[DFT-r2SCAN] Cu3GaS4 (I-42m, no. 121): density ρ = 4.50 g/cm³, signed distance to the hull of all other phases (positive above) = 0 meV per atom, cohesion energy = 3.80 eV atom⁻¹, electronic DOS g(EF) = 0.73 per eV per atom
[DFT-r2SCAN] Zn5Ga16O2N18 (Cm, no. 8): density ρ = 5.46 g/cm³, signed distance to the hull of all other phases (positive above) = 74 meV per atom, cohesion energy = 4.13 eV atom⁻¹
[r2SCAN+rVV10] La3Ag3Bi4 (I-43d, no. 220): density ρ = 9.44 g/cm³, signed distance to the hull of all other phases (positive above) = 38 meV per atom, cohesion energy = 4.00 eV atom⁻¹
[r2SCAN+rVV10] Si2TeS (P1, no. 1): density ρ = 3.44 g/cm³, signed distance to the hull of all other phases (positive above) = 78 meV per atom, cohesion energy = 4.05 eV atom⁻¹
[DFT-r2SCAN] CaNd3Te4 (R-3m, no. 166): density ρ = 6.29 g/cm³, signed distance to the hull of all other phases (positive above) = 21 meV per atom, electronic DOS g(EF) = 0.43 per eV per atom
[DFT-r2SCAN] NaAgZn4Sc2O8 (P63/mmc): density ρ = 5.17 g/cm³, signed distance to the hull of all other phases (positive above) = 3 meV per atom, cohesion energy = 4.76 eV atom⁻¹
[DFT-r2SCAN] Mg2Fe3GeSi2N8 (P1, no. 1): density ρ = 4.29 g/cm³, signed distance to the hull of all other phases (positive above) = 65 meV per atom, cohesion energy = 5.01 eV atom⁻¹, electronic DOS g(EF) = 0.37 per eV per atom
[DFT-r2SCAN] Ca3MgNi8O16 (Pm, no. 6): density ρ = 5.44 g/cm³, signed distance to the hull of all other phases (positive above) = 22 meV per atom, cohesion energy = 4.92 eV atom⁻¹, electronic DOS g(EF) = 0.24 per eV per atom
[r2SCAN+U] BiCoMnO5 (Pbam, no. 55): density ρ = 7.34 g/cm³, signed distance to the hull of all other phases (positive above) = 44 meV per atom
[DFT-r2SCAN] tetragonal NiZn: density ρ = 8.91 g/cm³, cohesion energy = 3.32 eV atom⁻¹, electronic DOS g(EF) = 0.272 per eV per atom
[r2SCAN+rVV10] La2O2(O2) (Immm, no. 71): density ρ = 5.80 g/cm³, cohesion energy = 6.42 eV atom⁻¹
[DFT-r2SCAN] CaNbO2N (Pmc21, no. 26): density ρ = 4.80 g/cm³, signed distance to the hull of all other phases (positive above) = 8 meV per atom, cohesion energy = 6.34 eV atom⁻¹
[DFT-r2SCAN] gamma2-Mn5Al8 (R3m): density ρ = 4.39 g/cm³, signed distance to the hull of all other phases (positive above) = 42 meV per atom, cohesion energy = 3.70 eV atom⁻¹, electronic DOS g(EF) = 0.39 per eV per atom
[DFT-r2SCAN] Au4Be3 (I-43d, no. 220): density ρ = 13.75 g/cm³, signed distance to the hull of all other phases (positive above) = 163 meV per atom, cohesion energy = 3.55 eV atom⁻¹, electronic DOS g(EF) = 0.30 per eV per atom
[DFT-r2SCAN] Ti2GeO6 (P42/mnm, no. 136): density ρ = 4.85 g/cm³, signed distance to the hull of all other phases (positive above) = 34 meV per atom, cohesion energy = 6.16 eV atom⁻¹
[DFT-r2SCAN] KBiTiVO6 (Pma2, no. 28): density ρ = 5.58 g/cm³, signed distance to the hull of all other phases (positive above) = 53 meV per atom, cohesion energy = 5.42 eV atom⁻¹
[r2SCAN+rVV10] Sn2TeSe (P21/m, no. 11): density ρ = 6.18 g/cm³, signed distance to the hull of all other phases (positive above) = 19 meV per atom, cohesion energy = 3.40 eV atom⁻¹
[DFT-r2SCAN] BeGa2SnAs4 (I-42m): density ρ = 5.23 g/cm³, cohesion energy = 3.37 eV atom⁻¹
[DFT-r2SCAN] NiHf2S4 (C2/m, no. 12): density ρ = 7.17 g/cm³, signed distance to the hull of all other phases (positive above) = 111 meV per atom, electronic DOS g(EF) = 0.21 per eV per atom
[r2SCAN+rVV10] Ge4TeSe3 (R3m): density ρ = 5.56 g/cm³, signed distance to the hull of all other phases (positive above) = 66 meV per atom, cohesion energy = 3.48 eV atom⁻¹
[DFT-r2SCAN] KNa3Ba4Mg4Ga4Se16 (C2): density ρ = 4.28 g/cm³, signed distance to the hull of all other phases (positive above) = 36 meV per atom, cohesion energy = 3.69 eV atom⁻¹
[DFT-r2SCAN] LiSb3O8 (P21/c): density ρ = 6.10 g/cm³, signed distance to the hull of all other phases (positive above) = -58 meV per atom, cohesion energy = 4.28 eV atom⁻¹
[r2SCAN+rVV10] Pb3SbTe2 (Immm, no. 71): density ρ = 8.36 g/cm³, signed distance to the hull of all other phases (positive above) = 68 meV per atom, cohesion energy = 3.12 eV atom⁻¹, electronic DOS g(EF) = 0.52 per eV per atom
[DFT-r2SCAN] LuScH2O2 (P-4m2, no. 115): density ρ = 6.66 g/cm³, signed distance to the hull of all other phases (positive above) = 34 meV per atom, cohesion energy = 5.54 eV atom⁻¹